DFT results

HfOS [R-3m], temperature: 300, doping: 20 | a constant relaxation time in r2SCAN with spin-orbit coupling | n-type Seebeck coefficient S (CRTA, n = 10²⁰ cm⁻³, T = 300 K) -279 μV/K | constant-relaxation-time thermoelectric power for 10²⁰ holes/cm³ at 300 K 237 μV/K
SrCuN [P42/mmc], temperature: 300, doping: 20 | a constant relaxation time in r2SCAN with spin-orbit coupling | n-type Seebeck coefficient S (CRTA, n = 10²⁰ cm⁻³, T = 300 K) -35 μV/K | constant-relaxation-time thermoelectric power for 10²⁰ holes/cm³ at 300 K 96 μV/K
CaAuAs [P63/mmc], temperature: 300, doping: 20 | a constant relaxation time in r2SCAN with spin-orbit coupling | n-type Seebeck coefficient S (CRTA, n = 10²⁰ cm⁻³, T = 300 K) -27 μV/K | constant-relaxation-time thermoelectric power for 10²⁰ holes/cm³ at 300 K 20 μV/K
SnGeI4 [P21], temperature: 300, doping: 20 | a constant relaxation time in r2SCAN with spin-orbit coupling | n-type Seebeck coefficient S (CRTA, n = 10²⁰ cm⁻³, T = 300 K) -208 μV/K | constant-relaxation-time thermoelectric power for 10²⁰ holes/cm³ at 300 K 160 μV/K